Simulation summary

BP(110) (F-43m) deposited on ZrOS(110) (P2<sub>1</sub>3) by r²SCAN+rVV10 with HSE06 band edges -> valence band offset of BP with respect to ZrOS 1.85 eV, conduction band offset of BP with respect to ZrOS 0.31 eV
P4mm BaTiO3(110) on Pnma LaInO3(100) by r²SCAN+rVV10 with HSE06 band edges -> valence band offset of BaTiO<sub>3</sub> with respect to LaInO<sub>3</sub> 0.06 eV, conduction band offset of BaTiO<sub>3</sub> with respect to LaInO<sub>3</sub> -1.01 eV
MgB<sub>9</sub>N(10-11) (R-3m) deposited on BaO<sub>2</sub>(110) (I4/mmm) by r²SCAN+rVV10 with HSE06 band edges -> valence band offset of MgB<sub>9</sub>N with respect to BaO<sub>2</sub> 1.81 eV, conduction band offset of MgB<sub>9</sub>N with respect to BaO<sub>2</sub> 0.31 eV
P-4m2 AlInAs2(001) [zincblende (100)] on F-43m CdS(100), fit 2 by DFT-HSE06 (remark: not checked against measurements) -> valence band offset of AlInAs<sub>2</sub> with respect to CdS 1.06 eV, conduction band offset of AlInAs<sub>2</sub> with respect to CdS 0.36 eV